Simulation summary

Crystal, Symmetry, Functional, Calculated VBM–CBM gap [eV]
In6PSb5, Pmm2, N12-SX, 0.23